Calculated properties

We ran r2SCAN meta-GGA on BaSrZnO3 (space group Cmcm) and found that its electronic dielectric constant is 3.65, its ionic dielectric constant is 10.1, its index of refraction (n) is 1.91, its linear birefringence is 0.102, its normal-incidence reflectance below the band gap is 0.098 and its electronic polarisability is 12.0 Å³ per formula unit.

When La3FeInS7 (space group P63) is calculated with HSE06 hybrid DFT, the electronic dielectric constant is 6.29, the index of refraction (n) is 2.51, the linear birefringence is 0.028, the normal-incidence reflectance below the band gap is 0.185 and the electronic polarisability is 43.3 Å³ per formula unit.

We ran HSE06 hybrid DFT on LaCrO4(OH) (space group P21/c) and found that its electronic dielectric constant is 3.65, its index of refraction (n) is 1.91, its linear birefringence is 0.033, its normal-incidence reflectance below the band gap is 0.098 and its electronic polarisability is 11.7 Å³ per formula unit.

When YAg3S3 (space group R-3) is calculated with r2SCAN meta-GGA, the electronic dielectric constant is 7.49, the ionic dielectric constant is 16.6, the index of refraction (n) is 2.74, the linear birefringence is 0.055, the normal-incidence reflectance below the band gap is 0.216 and the electronic polarisability is 24.6 Å³ per formula unit.

When SrCuScS3 (space group Cmcm) is calculated with HSE06 hybrid DFT, the electronic dielectric constant is 6.18, the index of refraction (n) is 2.49, the linear birefringence is 0.218, the normal-incidence reflectance below the band gap is 0.182 and the electronic polarisability is 18.2 Å³ per formula unit.

When MgPt(BO3)2 (space group R-3) is calculated with r2SCAN meta-GGA, the electronic dielectric constant is 4.37, the ionic dielectric constant is 3.23, the index of refraction (n) is 2.09, the linear birefringence is 0.345, the normal-incidence reflectance below the band gap is 0.125 and the electronic polarisability is 11.7 Å³ per formula unit.

When NiGeO3 (space group Pmma) is calculated with HSE06 hybrid DFT, the electronic dielectric constant is 3.72, the index of refraction (n) is 1.93, the linear birefringence is 0.068, the normal-incidence reflectance below the band gap is 0.101 and the electronic polarisability is 6.28 Å³ per formula unit.

When ZnGa2Te2Se2 (space group P1) is calculated with HSE06 hybrid DFT, the electronic dielectric constant is 7.59, the index of refraction (n) is 2.76, the linear birefringence is 0.099, the normal-incidence reflectance below the band gap is 0.219 and the electronic polarisability is 30.9 Å³ per formula unit.